Simulation summary

PW91 gives a sheet of SnSb2Te4 an ionization energy of 5.03 eV.

DFT-PBE predicts that rock-salt SnTe(1 1 0) (13.6 Å thick) has an electron affinity of 4.04 eV. When SnTe (Fm-3m) is measured, the electron affinity is 4.2 eV (8e+20 carriers per cm³, from Al-Al2O3-SnTe junction, tunnelling).

DFT-PBEsol predicts that In₂BrI in Amm2, #38 (remark: without LO-TO splitting) has a highest zone-center phonon frequency of 97 cm-1.

DFT-PBEsol gives NbTaAsP(0 1 0) in Imm2, #44 (3.4 Å thick) a mean distance to the nearest neighbour of 2.437 Å, a distance between the film's outermost nuclei of 4.848 Å and a shortest distance between two atoms of 2.404 Å.

DFT-PBEsol gives a neutral interstitial lithium atom (Liᵢ) in AlGa₂InO₆ in R3, #146 (calculated in a cell of 40 atoms) a calculated widest gap near the Fermi level of 2.564 eV and a calculated gap between filled and empty levels of 0.000 eV.

DFT-PBE gives Co₂GeSi(1 0 0) in P2₁, #4 (9.1 Å thick) a work function of 4.50 eV.

DFT-PBEsol gives CdSnSeTe in R3m, #160 a volume of 26.6 Å³/atom.

MACE-MPA-0+D3(BJ) (machine-learned potential) predicts that a neutral vacancy on the oxygen sublattice (V_O) in beta-cristobalite SiO₂ in I4̄2d, #122 (24-atom supercell, O-rich conditions) has a formation energy of 5.68 eV.

PET-OMAD-S (machine-learned potential) gives rock-salt PbTe(0 0 1) in Fm3̄m, #225 (12.9 Å thick) a surface energy of 0.19 J/m2.

LAK predicts that Ta₂O₅(1 1 0) in Cmmm, #65 (11.1 Å thick) (remark: doubtful: it includes the strain energy of another functional's geometry) has a surface energy of 0.72 J/m2.

DFT-r2SCAN predicts that CoMoSi in F4̄3m, #216 (remark: doubtful) has a density of states within about 0.4 eV of the Fermi level of 0.838 states/eV per atom and a spin polarisation near the Fermi level of 65.85 %.

PET-OMat-S (machine-learned potential) gives Ca₃SSe₂(112̄0) in P6̄m2, #187 (6.1 Å thick) a surface energy of 0.73 J/m2.

DFT-PBE gives the (100) surface of In5P4As in I-4m2 (4.2 Å film) an ionization energy of 5.26 eV.

DFT-PBE predicts that WGe₂(1 1 0) in I4/mmm, #139 (9.4 Å thick) has a work function of 4.38 eV.

rev-vdW-DF2 predicts that a 2D form of PtSnS₄ in P2/m, #10 (2-layer slab) has an ionization energy of 6.32 eV.

DFT-PBE predicts that a neutral Cu vacancy (5-fold site) in BaCu3Ga4 in P4/mmm (32-atom cell) has a mean outward shift of the defect site's first shell of neighbours of 0.140 Å and a largest shift of a host atom of 0.568 Å.